According to r2SCAN+U with independent particles and HSE06's gap, at long wavelengths, BaMg2Mo3O12 (space group R-3c) (gap: HSE06, wavelength: 325, thickness: 500) has a n(0) (IPA) of 1.81 and an independent-particle birefringence Δn in the long-wavelength limit of 0.027.

According to r2SCAN+rVV10 with independent particles and HSE06's gap, at long wavelengths, Cs<sub>2</sub>CuAuSe<sub>6</sub> (space group C2) (gap: HSE06, wavelength: 589, thickness: 500) has a n(0) (IPA) of 2.76 and an independent-particle birefringence Δn in the long-wavelength limit of 0.675.

At the r2SCAN+rVV10 with independent particles and G0W0's gap, at long wavelengths level, Si<sub>5</sub>As<sub>3</sub>H (space group C2/m) (gap: G0W0, wavelength: 589, thickness: 500) shows a n(0) (IPA) of 2.97 and an independent-particle birefringence Δn in the long-wavelength limit of 0.284.

According to r2SCAN+rVV10 with independent particles and G0W0's gap, at long wavelengths, AgAlP2Se6 (space group P-31c) (gap: G0W0, wavelength: 475, thickness: 500) has a n(0) (IPA) of 2.76 and an independent-particle birefringence Δn in the long-wavelength limit of 0.517.

At the r2SCAN+rVV10 with independent particles and HSE06's gap, at long wavelengths level, Pb(OH)2 (space group Pna21) (gap: HSE06, wavelength: 589, thickness: 500) shows a n(0) (IPA) of 1.98 and an independent-particle birefringence Δn in the long-wavelength limit of 0.018. As measured, Pb(OH)2 (orthorhombic, Pca21) has a refractive index of 2.229 (at 589 nm).

According to r2SCAN with independent particles and HSE06's gap, at long wavelengths, CaLa2Cu2O6 (space group I4/mmm) (gap: HSE06, wavelength: 589, thickness: 500) has a n(0) (IPA) of 2.29 and an independent-particle birefringence Δn in the long-wavelength limit of 0.344.

According to r2SCAN with independent particles and r2SCAN's gap, at long wavelengths, YMgScSe<sub>4</sub> (space group Imma) (gap: own, wavelength: 589, thickness: 500) has a n(0) (IPA) of 2.55 and an independent-particle birefringence Δn in the long-wavelength limit of 0.029.

According to r2SCAN+rVV10 with independent particles and HSE06's gap, at long wavelengths, IrPS (space group Pca2<sub>1</sub>) (gap: HSE06, wavelength: 589, thickness: 500) has a n(0) (IPA) of 3.43 and an independent-particle birefringence Δn in the long-wavelength limit of 0.014.

According to r2SCAN with independent particles and HSE06's gap, at long wavelengths, AcCuS<sub>2</sub> (space group Pnma) (gap: HSE06, wavelength: 589, thickness: 500) has a n(0) (IPA) of 2.65 and an independent-particle birefringence Δn in the long-wavelength limit of 0.081.

According to r2SCAN with independent particles and HSE06's gap, at long wavelengths, Rb<sub>2</sub>LiIrF<sub>6</sub> (space group Fm-3m) (gap: HSE06, wavelength: 589, thickness: 500) has a n(0) (IPA) of 1.58 and an independent-particle birefringence Δn in the long-wavelength limit of 0.000.

At the r2SCAN with independent particles and G0W0's gap, at long wavelengths level, Ba(NH<sub>2</sub>)<sub>2</sub> (barium amide) (space group C2/m) (gap: G0W0, wavelength: 589, thickness: 500) shows a n(0) (IPA) of 1.63 and an independent-particle birefringence Δn in the long-wavelength limit of 0.080.

At the r2SCAN+rVV10 with independent particles and HSE06's gap, at long wavelengths level, Li<sub>2</sub>ZnSiS<sub>4</sub> (space group Pc) (gap: HSE06, wavelength: 1030, thickness: 500) shows a n(0) (IPA) of 2.11 and an independent-particle birefringence Δn in the long-wavelength limit of 0.018.

According to r2SCAN with independent particles and HSE06's gap, at long wavelengths, Rb<sub>2</sub>Al<sub>2</sub>H<sub>3</sub> (space group C2/m) (gap: HSE06, wavelength: 589, thickness: 500) has a n(0) (IPA) of 2.44 and an independent-particle birefringence Δn in the long-wavelength limit of 0.927.

At the r2SCAN+U with independent particles and r2SCAN+U's gap, at long wavelengths level, LiCaVO<sub>4</sub> (space group I2<sub>1</sub>2<sub>1</sub>2<sub>1</sub>) (gap: own, wavelength: 589, thickness: 500) shows a n(0) (IPA) of 2.03 and an independent-particle birefringence Δn in the long-wavelength limit of 0.085.

At the r2SCAN with independent particles and G0W0's gap, at long wavelengths level, AlGe<sub>2</sub>O<sub>5</sub>(OH) (space group Pnma) (gap: G0W0, wavelength: 589, thickness: 500) shows a n(0) (IPA) of 1.79 and an independent-particle birefringence Δn in the long-wavelength limit of 0.048.

At the r2SCAN with independent particles and HSE06's gap, at long wavelengths level, Ca<sub>2</sub>RhNbO<sub>6</sub> (space group P2<sub>1</sub>/c) (gap: HSE06, wavelength: 589, thickness: 500) shows a n(0) (IPA) of 2.50 and an independent-particle birefringence Δn in the long-wavelength limit of 0.065.

At the r2SCAN with independent particles and HSE06's gap, at long wavelengths level, Pb2Hg4CdF10 (space group I4/mmm) (gap: HSE06, wavelength: 589, thickness: 500) shows a n(0) (IPA) of 1.95 and an independent-particle birefringence Δn in the long-wavelength limit of 0.240.

At the r2SCAN+U with independent particles and HSE06's gap, at long wavelengths level, Al3CrO6 (space group R3) (gap: HSE06, wavelength: 589, thickness: 500) shows a n(0) (IPA) of 1.83 and an independent-particle birefringence Δn in the long-wavelength limit of 0.011.

At the r2SCAN with independent particles and HSE06's gap, at long wavelengths level, CaEu<sub>4</sub>Br<sub>4</sub>F<sub>6</sub> (space group I4/mmm) (gap: HSE06, wavelength: 589, thickness: 500) shows a n(0) (IPA) of 1.79 and an independent-particle birefringence Δn in the long-wavelength limit of 0.055.

At the r2SCAN+U with independent particles and HSE06's gap, at long wavelengths level, Pb2ZrVO6 (space group I4mm) (gap: HSE06, wavelength: 589, thickness: 500) shows a n(0) (IPA) of 2.29 and an independent-particle birefringence Δn in the long-wavelength limit of 0.052.

At the r2SCAN with independent particles and r2SCAN's gap, at long wavelengths level, Ag<sub>2</sub>PdCl<sub>6</sub> (space group P-31m) (gap: own, wavelength: 1100, thickness: 500) shows a n(0) (IPA) of 4.10 and an independent-particle birefringence Δn in the long-wavelength limit of 0.253.

At the r2SCAN with independent particles and HSE06's gap, at long wavelengths level, BaYCuS<sub>3</sub> (space group Cmcm) (gap: HSE06, wavelength: 589, thickness: 500) shows a n(0) (IPA) of 2.40 and an independent-particle birefringence Δn in the long-wavelength limit of 0.074.

According to r2SCAN with independent particles and G0W0's gap, at long wavelengths, CsPH<sub>2</sub> (space group P2<sub>1</sub>/m) (gap: G0W0, wavelength: 589, thickness: 500) has a n(0) (IPA) of 1.67 and an independent-particle birefringence Δn in the long-wavelength limit of 0.066.

According to r2SCAN+U with independent particles and HSE06's gap, at long wavelengths, CrVO<sub>4</sub> (chromium orthovanadate) (space group I4<sub>1</sub>md) (gap: HSE06, wavelength: 589, thickness: 500) has a n(0) (IPA) of 3.05 and an independent-particle birefringence Δn in the long-wavelength limit of 0.264.